First-principles data

Q: What does r2SCAN+rVV10 give for C10H14CdN4O4 (P-1)?
A: The phonon free energy at 50 K is 205 meV per atom, the phonon free energy at 100 K is 204 meV per atom, the phonon free energy at 200 K is 197 meV per atom, the phonon free energy at 298 K is 186 meV per atom, the phonon free energy at 600 K is 135 meV per atom and the phonon free energy at 1000 K is 29 meV per atom.

Q: What does DFT (r2SCAN) give for CaF2 (Fm-3m)?
A: The phonon free energy at 50 K is 48 meV per atom, the phonon free energy at 100 K is 47 meV per atom, the phonon free energy at 200 K is 37 meV per atom, the phonon free energy at 298 K is 18 meV per atom, the phonon free energy at 600 K is -81 meV per atom and the phonon free energy at 1000 K is -270 meV per atom.

Task: estimate the DFT (r2SCAN) result for BaCdAsF (P4/nmm).
Answer: phonon free energy at 50 K 24 meV per atom, phonon free energy at 100 K 19 meV per atom, phonon free energy at 200 K -5 meV per atom, phonon free energy at 298 K -41 meV per atom, phonon free energy at 600 K -193 meV per atom and phonon free energy at 1000 K -455 meV per atom

Task: estimate the r2SCAN+U result for manganous nitrate (Pa-3).
Answer: phonon free energy at 50 K 102 meV per atom, phonon free energy at 100 K 100 meV per atom, phonon free energy at 200 K 88 meV per atom, phonon free energy at 298 K 70 meV per atom, phonon free energy at 600 K -15 meV per atom and phonon free energy at 1000 K -176 meV per atom

Q: What does r2SCAN+rVV10 give for In2GaF5 (C2/c)?
A: The phonon free energy at 50 K is 40 meV per atom, the phonon free energy at 100 K is 35 meV per atom, the phonon free energy at 200 K is 15 meV per atom, the phonon free energy at 298 K is -14 meV per atom, the phonon free energy at 600 K is -145 meV per atom and the phonon free energy at 1000 K is -377 meV per atom.

Task: estimate the r2SCAN+U result for iron(III) oxyfluoride (Pnma).
Answer: phonon free energy at 50 K 63 meV per atom, phonon free energy at 100 K 62 meV per atom, phonon free energy at 200 K 53 meV per atom, phonon free energy at 298 K 37 meV per atom, phonon free energy at 600 K -49 meV per atom and phonon free energy at 1000 K -219 meV per atom

Q: What does DFT (r2SCAN) give for Ti3TaN4 (Pm-3m)?
A: The phonon free energy at 50 K is 67 meV per atom, the phonon free energy at 100 K is 66 meV per atom, the phonon free energy at 200 K is 58 meV per atom, the phonon free energy at 298 K is 42 meV per atom, the phonon free energy at 600 K is -41 meV per atom and the phonon free energy at 1000 K is -208 meV per atom.

Task: estimate the DFT (r2SCAN) result for FeIr2 (Cmcm).
Answer: phonon free energy at 50 K 29 meV per atom, phonon free energy at 100 K 25 meV per atom, phonon free energy at 200 K 6 meV per atom, phonon free energy at 298 K -24 meV per atom, phonon free energy at 600 K -161 meV per atom and phonon free energy at 1000 K -401 meV per atom

Q: What does DFT (r2SCAN) give for Sr2GdRuO6 (P21/c)?
A: The phonon free energy at 50 K is 55 meV per atom, the phonon free energy at 100 K is 53 meV per atom, the phonon free energy at 200 K is 41 meV per atom, the phonon free energy at 298 K is 20 meV per atom, the phonon free energy at 600 K is -81 meV per atom and the phonon free energy at 1000 K is -271 meV per atom.

Task: estimate the r2SCAN+rVV10 result for Sr2CaS3 (P-3m1).
Answer: phonon free energy at 50 K 32 meV per atom, phonon free energy at 100 K 29 meV per atom, phonon free energy at 200 K 12 meV per atom, phonon free energy at 298 K -15 meV per atom, phonon free energy at 600 K -143 meV per atom and phonon free energy at 1000 K -372 meV per atom

Task: estimate the DFT (r2SCAN) result for Sr3BiO3Cl3 (Pnma).
Answer: phonon free energy at 50 K 38 meV per atom, phonon free energy at 100 K 33 meV per atom, phonon free energy at 200 K 14 meV per atom, phonon free energy at 298 K -15 meV per atom, phonon free energy at 600 K -146 meV per atom and phonon free energy at 1000 K -378 meV per atom

Q: What does r2SCAN+rVV10 give for β-gold monoselenide?
A: The phonon free energy at 50 K is 23 meV per atom, the phonon free energy at 100 K is 15 meV per atom, the phonon free energy at 200 K is -13 meV per atom, the phonon free energy at 298 K is -52 meV per atom, the phonon free energy at 600 K is -215 meV per atom and the phonon free energy at 1000 K is -492 meV per atom.